Calculated properties

Task: estimate the DFT (PBE) result for hexagonal InMnPt (P6_3/mmc, No. 194).
Answer: total magnetic moment per atom 1.32 μB per atom